First-principles data

compound	system	functional	remark	barrier height from the adsorbed reactant to the transition state [eV]
the reaction Ru(acac)(CO)2* → Ru(acac)(CO)* + CO* on Ru(10-15)	acac: acetylacetonate	rev-vdW-DF2	this method missed its lab check; the barrier may be too low, as DFT didn't follow the whole path	0.27
CH3CC(a) → CH2CC(a) + H(a) on the Mo(110) facet	-	r²SCAN+rVV10//rev-vdW-DF2	the same calculation in rev-vdW-DF2 missed its lab check	0.73